Calculated properties

Crystal  Space group  System  Theory  Remark  Result
RbHgSbSe3  P2_1/c, No. 14  substitutional indium on the mercury site (In_Hg), substituted fraction x = 1/4  PET-OMAD-S (machine-learned potential)  -  energy of substitution -0.45 eV
intermetallic LaAu2  -  (110) surface slab, about 8 Å thick, with silver in place of the outermost gold  r2SCAN meta-GGA  -  density of states within about 0.2 eV of the Fermi energy 0.769 states/eV per atom
intermetallic SrAl  P6_3/mmc, No. 194  -  r2SCAN meta-GGA  -  density of states within about 0.2 eV of the Fermi energy 0.505 states/eV per atom
V4Pd4AgAu3  C2  -  GGA-PBEsol  doubtful  density of states within about 0.4 eV of the Fermi energy 0.797 states/eV per atom; maximum local spin moment 0.753 μB; VPdAu–VPdAg mixing energy (C2/c endmembers as reference) -3.671 meV per atom
Pb4Sn2S2Te3Se  Amm2, No. 38  -  r2SCAN meta-GGA  doubtful: the cell and its end members may not have kept one structure  Pb2SnSSe2–Pb2SnSTe2 mixing energy (I4/mmm endmembers as reference) 5.484 meV per atom
pyrochlore Lu2Ir2O7  -  -  HSE06 hybrid DFT  doubtful: the cell isn't fully relaxed  density of states within about 0.4 eV of the Fermi energy 0.326 states/eV per atom
Pb2SnSeTe2  P3m1, No. 156  (11-20) face, d_slab = 11.1 Å  HISS+SOC  doubtful: it includes the strain energy of another functional's geometry  specific surface energy 0.23 J/m²
YbCoIn5  P4/mmm  Sn substituting for In (12-fold site), 1 in 20  PET-OMat-S (machine-learned potential)  -  energy of substitution -0.04 eV